Computed values

compound  symmetry  theory  result
triclinic C9H13FN6O3  P-1  r2SCAN+rVV10  shear modulus 7.9 GPa; Young's modulus 20.6 GPa; Poisson ratio 0.31; density 1.64 g/cm³; hydrostatic bulk modulus 15.3 GPa; universal anisotropy index 13
SrFeF6  P-1  r2SCAN+U  energy above hull 0.0 meV/atom; density 4.24 g/cm³